First-principles data

compound  space group  system  theory  remark  result
clean RuAl(110) surface  -  ordered monolayer of the sulfonic acid C18H38O3S (R-SO3H → RSO3* + ½ H2, R = octadecyl)  BEEF-vdW on rev-vdW-DF2 geometries  not checked against measurements; r2SCAN+rVV10's magnetism here may be an artefact; a small difference, which magnifies errors  incremental reaction energy per added molecule (3.19 → 3.99 nm⁻², negative if exothermic) -1.8 eV
amorphous InGaZnO4 of low density (4.75 g/cm³)  -  Ga atom (bonded to 4 O; 3.10 Å from the defect) at an O vacancy holding one H (charge -1; as H on metal; the missing O was bonded to 2 In, 1 Ga and 1 Zn; nearest metals In at 1.7 Å, Ga at 2.0 Å, In at 2.4 Å, Zn at 2.7 Å and Zn at 3.4 Å)  LAK on r2SCAN geometries  such values missed their lab check; a learned potential made the glass; it may ionize in a larger cell; metals trap two of the electrons, and in HSE06 such forms are almost never as stable as charge +1  ⁷¹Ga quadrupole coupling constant (C_Q) 18.9 MHz
MgZn<sub>7</sub>Se<sub>8</sub>  F-43m  Hf dopant on a Zn site, an ordered alloy, on the 4b site with 4 Se neighbours at a mean 2.47 Å  r2SCAN with HSE06 band edges + a polaron self-interaction correction  a lower state may be missing; such peaks were too low in GaN  vertical emission energy for radiative hole capture by the +1 state 1.42 eV
Zr  P6<sub>3</sub>/mmc  one carbon atom captured by a single vacancy, C next to 6 Zr  r²SCAN  -  d<sub>min</sub>(C-Zr) 2.24 Å; separation between C and the nearest non-vacant Zr site of the ideal lattice 2.22 Å; C displacement from the center of the nearest Zr vacancy 3.9 Å
hydroxylated monoclinic HfO2(-111), with 2.3 terminal OH and 2.3 bridging OH per nm²  -  reaction O-W(NtBu)2(NMe2)* + H2O → O-W(NtBu)2(OH)* + HNMe2 (co-reactant's ligand exchange; following O-H* + W(NtBu)2(NMe2)2 → O-W(NtBu)2(NMe2)* + HNMe2; the grafted W is bonded to two O of the surface), 1.31 nm² cell  ωB97M-V//r2SCAN+rVV10  r2SCAN+rVV10 missed its lab check on barriers; a higher saddle may lie on the way; the barrier may be largely the molecule's release from another site  forward reaction barrier from the adsorbed state 2.18 eV; E<sub>TS</sub> − E(separated reactants) 0.88 eV; ΔE‡_rev (adsorbed products) 1.90 eV
C  Fd-3m  Pd on C's site, charge 0, spin 1, about C3v symmetry, nucleus: Pd with 7 C at 1.85 to 2.50 Å, part of the defect and with the most spin  HSE06  transition-metal guests' couplings missed their lab check; the orbital term is left out, and may be large  Pd-105 anisotropic hf coupling b (A<sub>parallel</sub> = a<sub>iso</sub> + 2b) 30.0 MHz
ferroelectric orthorhombic (Pca2_1) Hf<sub>0.5</sub>Zr<sub>0.5</sub>O<sub>2</sub>(111) sandwiched between short-circuited Pt(111) electrodes  -  6 cation planes thick, ordered alloy, fcc Pt strained to fit the film, abrupt single-domain model, polarization counted from cubic fluorite, polarized from bottom to top, with one O vacancy just under cation plane 2 from the bottom (by its place in the cubic fluorite), on a site that is fourfold in the bulk, one per 45 Å², neutral cell, planes counted from the interface that the polarization points away from  r2SCAN+rVV10  not checked against measurements; an electrode reconstructed  avg. cation Bader charge, cation plane no. 1 2.58 e; avg. cation Bader charge, cation plane no. 2 2.66 e; avg. cation Bader charge, cation plane no. 3 2.68 e; avg. cation Bader charge, cation plane no. 4 2.67 e; avg. cation Bader charge, cation plane no. 5 2.67 e; avg. cation Bader charge, cation plane no. 6 2.58 e
Al<sub>7</sub>BN<sub>8</sub>  Cm  Gd dopant on an Al site, an ordered alloy, on the 4b site with 4 N neighbours at a mean 1.90 Å  G0W0 from r2SCAN + r2SCAN relaxation energies  a charge may not be stable; the carriers may be the host's own; the host's gap may be too narrow; not converged with the cell's size; not checked against measurements; 4f levels left out  ε(−/2−) − E<sub>v</sub> 5.06 eV
tetragonal ZrO<sub>2</sub> (P42/nmc) with Al at 12.5% of cation sites, vacancies on 3.12% of O sites for charge compensation, and the dopants clustered on neighbouring sites  -  stress-free, Zr28Al4O62 cell  HSE06  not checked against measurements; the tetragonal cell is distorted, and is tetragonal only on average  tr(ε<sub>∞</sub>)/3 4.45
O-covered W(110) (0.50 ML, threefold sites, 2×1)  -  Mo atom (in ClMoO2; bonded to 2 O and Cl, and to 2 W of the surface) of reacted MoO2Cl2 (split into ClMoO2 (on W) and Cl (on W)), coverage 0.88 per nm²  PBEsol ΔSCF on r2SCAN+rVV10 geometries  not checked against measurements; other products may be lower; less sure for a transition metal in a compound  Mo 3d5/2 CLS (reference: Mo bonded to 2 O and 2 Cl in MoO<sub>2</sub>Cl<sub>2</sub> gas, adsorbate-free surface WF added) -5.14 eV
non-crystalline In-Ga oxide of metal composition In:Ga = 1:5  -  O atom (bonded to 3 Ga at 1.87 to 1.91 Å), defect-free, quenched sample 3  r²SCAN  such values missed their lab check; a learned potential made the glass  oxygen-17 quadrupolar coupling C_Q 5.97 MHz; EFG tensor asymmetry 0.04
α-quartz SiO<sub>2</sub>  P3<sub>2</sub>21  Mg dopant on a Si site adjacent to a Ge dopant on a Si site, charge -1, spin 1/2, about C1 symmetry, nucleus: O with 1 Si at 1.61 Å and 1 Ge at 1.74 Å, 2.86 Å from the atom with the most spin  r2SCAN on HSE06 geometries  HSE06, which gave the structure, may spread the hole too far  ¹⁷O quadrupole coupling constant -6.39 MHz; N↑ − N↓ in the atom's Voronoi cell 0.026 electrons
wurtzite AlN  -  Hf dopant on an Al site adjacent to a C dopant on a N site, charge -1, spin 1/2, about Cs symmetry, nucleus: Al with 4 N at 1.85 to 1.90 Å, 3.2 Å from the atom with the most spin, mean of 2 alike  HSE06  the isotropic part lacks core polarization  ²⁷Al Fermi contact coupling A<sub>iso</sub> 22.1 MHz; ²⁷Al anisotropic hyperfine constant b (A∥ = a + 2b) 1.12 MHz
beta-Ga2O3  C2/m  Be on Ga's site next to Cl on O's site, in its lowest form at each charge  HSE06  the supercell may bias an open shell's anisotropy; a charge isn't stable at this strain; not checked against measurements  formation energy at -2% (001) biaxial strain relative to the unstrained crystal, charge state +1, Fermi level at the valence band maximum 37 meV
AlH<sub>3</sub>(N(CH<sub>3</sub>)<sub>3</sub>) on the Cl-covered Ir(111) surface (6.8 Cl nm⁻²)  -  1.03 nm² cell  rev-vdW-DF2  an adsorbed state may be short-lived; it may split as it lands  minimum bond length from adsorbed-species aluminum to surface iridium 2.49 Å; minimum bond length from adsorbed-species hydrogen to surface iridium 1.64 Å; internal Al-N bond length of the adsorbate 2.01 Å; internal C-N bond length of the adsorbate 1.50 Å; internal Al-H bond length of the adsorbate 1.96 Å
Ru(10-10) with 1.1 Cl/nm² on the terrace  -  etch step *RuO + *Cl → RuOCl(g) (the Ru is an adatom, and takes Cl from the terrace), 0.92 nm² cell  rev-vdW-DF2//r2SCAN+rVV10  not checked against measurements; its electronic state is in doubt; r2SCAN+rVV10's magnetism here may be an artefact; the saddle may be that of another motion  activation energy 0.45 eV; barrier for the reverse step, starting from the adsorbed products 0.45 eV
amorphous In-Ga oxide (In:Ga = 2:1)  -  O atom (bonded to 3 In and 1 Ga at 1.98 to 2.32 Å), defect-free, quenched sample 8  HSE06 on r2SCAN geometries  such values missed their lab check; a learned potential made the glass  oxygen-17 quadrupolar coupling C_Q 3.14 MHz
TiTaN<sub>2</sub>  I4<sub>1</sub>/amd  diffusion of the Rh<sub>N</sub>-v<sub>N</sub> complex, an ordered alloy  r²SCAN  -  Bader charge on Rh in the most stable configuration -1.55 e; m_Rh, lowest-energy state 0 μB; ground-state relaxation volume 12.0 Å³; minimum Rh-Ti distance in the ground state 2.22 Å; minimum Rh-Ta distance in the ground state 2.43 Å; minimum Rh-N distance in the ground state 2.88 Å
bare tetragonal SrTiO3(001), SrO-ended  -  ordered monolayer of the phosphonic acid C10H6F17O3P (R-PO(OH)2 → RPO3H* + H*, R = 1H,1H,2H,2H-perfluorodecyl, H* on a surface anion), 3.3 molecules per nm², 1 per cell  BEEF-vdW on rev-vdW-DF2 geometries  this kind of calculation missed its lab check; such changes were mostly too negative; protons moved, so the layer isn't quite the equation's product; includes a rearrangement of the surface  work function shift ΔΦ on coating (vacuum-level step, excluding band bending) 3.19 eV
single iridium adatom at the B-type step edge, with its triangular microfacet, on aluminum (111)  -  -  r2SCAN+rVV10  the adatom is metastable, as it's lower once it enters or rearranges the surface  nearest-neighbor Al distance at the step foot 2.30 Å; Hirshfeld spin moment, absolute value, at the step's foot 0.00 μB
O-vacancy complex with 2 N in place of 2 neighboring O, near the interface between amorphous Al<sub>2</sub>O<sub>3</sub> and the amorphous InGaZnO<sub>4</sub> beneath it  -  2.4 Å into the amorphous InGaZnO4 from interface 1  HSE06  one site in one model; involves a charge at which two N have bonded as N2 or its anion; the defect moves or rebonds away from this site  net spin polarization N↑ − N↓ in charge state +5 1 μB; Hirshfeld spin population of the most spin-polarized atom, N, charge state +5 0.48 μB
reaction Si2Cl6* → 2 SiCl3* on Ni-terminated δ-Ni2Si(100) (axes b < a < c) precovered with 3.8 Cl per nm²  -  1.05 nm² cell  harmonic transition-state theory on r2SCAN+rVV10//rev-vdW-DF2  the same calculation in rev-vdW-DF2 missed its lab check on clean surfaces' barriers; the layer rearranges into a higher form than its reference, and a lower one may exist; the barrier may be too high, as the path starts above the reactants' lowest state; the surface itself rearranges; only an estimate, as no saddle converged; may be too fast, as any rise to the separated fragments isn't counted  log10(k<sub>1</sub>/s⁻¹), forward step, T = 200 °C 6.5; log10(k<sub>1</sub>/s⁻¹), forward step, T = 300 °C 7.4; log10(k<sub>1</sub>/s⁻¹), forward step, T = 400 °C 8.0
Rh(cod)(a) + O(a) → Rh(cyclo[CH<sub>2</sub>CH<sub>2</sub>CHCHCH<sub>2</sub>CHCHCH])(a) + OH(a) on the Rh(100) facet  -  cod: 1,5-cyclooctadiene  harmonic transition-state theory on r2SCAN+rVV10//rev-vdW-DF2  the same calculation in rev-vdW-DF2 missed its lab check on barriers  log10 of the site-normalized forward rate constant in s⁻¹ at unit coverages, 200 °C 1.5; log10 of the site-normalized forward rate constant in s⁻¹ at unit coverages, 300 °C 3.5; log10 of the site-normalized forward rate constant in s⁻¹ at unit coverages, 400 °C 4.8; log10 of the reverse rate constant in s⁻¹ at 300 °C, per site at unit coverages 2.4
cubic zinc blende GaN with As replacing 4.17% of the anions  -  stress-free, Ga48N46As2 cell  r2SCAN+rVV10  not checked against measurements  lattice parameter a 4.536 Å
B1 MgO  -  interstitial H adjacent to an Al dopant on a Mg site, charge +1, spin 1/2, about Cs symmetry  DD-PBE0 on HSE06 geometries  this charge is never the stable one  total net spin on aluminum atoms 0.00 electrons; total net spin on hydrogen atoms 0.52 electrons; total net spin on magnesium atoms 0.01 electrons; total net spin on oxygen atoms 0.46 electrons
CdI<sub>2</sub>-type ZnBr<sub>2</sub> layer stacked antiparallel on ZrS<sub>2</sub> in the AbC BaC configuration  -  sites lettered from the bottom, anions in capitals, strained to a common lattice  optB86b-vdW  not checked against measurements  Δφ (electrostatic potential in vacuum, above minus below) 71.1 mV; interlayer shear mode frequency in the rigid-layer approximation 13.2 cm^-1; rigid-layer breathing mode frequency 33.7 cm^-1
h-BN  P6<sub>3</sub>/mmc  Be dopant on a B site adjacent to an Al dopant on a B site, at the measured lattice, charge -1, atom: Al with 4 N at 1.75 to 2.01 Å, part of the defect  PBEsol ΔSCF on r2SCAN geometries  such values missed their lab check, which had only other elements  Al 2p core-level binding energy shift relative to substitutional Al on the B site in charge state 0 -0.65 eV
zinc blende ZnO with In on 12.5% of the cation sites and compensating vacancies on 6.25% of the cation sites  -  stress-free, one quasi-random Zn39In6O48 cell  LDA  not checked against measurements  total energy relative to the wurtzite structure 19.8 meV per formula unit
amorphous MgAl<sub>2</sub>O<sub>4</sub> network  -  reaction Al-O + HF → Al-F + H-O of one molecule with one Al-O bond, at one 1.74 Å bond picked as typical, with the attacked Al bonded to 4 O, and the leaving O to 2 Al and 1 Mg at angles of 94° and 122° to the bond  r2SCAN+rVV10  a learned potential made the glass; other bonds change too; the molecule falls apart with no barrier; the attacked bond doesn't fully break; includes a lasting rearrangement of the glass  zero-point contribution to the energy of reaction (referenced to the isolated molecule and pristine glass) 0.11 eV
non-crystalline In-Ga oxide of metal composition In:Ga = 1:1  -  O atom (bonded to 1 In and 2 Ga at 1.86 to 2.10 Å), defect-free, quenched sample 7  HSE06 on r2SCAN geometries  such values missed their lab check; a learned potential made the glass  oxygen-17 quadrupolar coupling C_Q 5.15 MHz
Al3Sc  Pm-3m  Os on Sc's site, rich limits set by the pure elements or spontaneous vacancies, ignoring other compounds  optB86b-vdW on r2SCAN geometries  not checked against measurements  heat of solution of bulk osmium at the Al-rich limit 0.48 eV; heat of solution of bulk osmium at the Sc-rich limit 2.40 eV
single silicon vacancy near the boundary between SiO<sub>2</sub> and (110) Si<sub>0.75</sub>Ge<sub>0.25</sub> epitaxially strained to Si  -  8.7 Å into the Si0.75Ge0.25 from interface 1, at a site bonded to 4 Si  HSE06  one site in one model  net spin polarization N↑ − N↓ in charge state -2 0.00 μB; d<sub>min</sub>(Si–Si) across the vacancy, q = -2 2.58 Å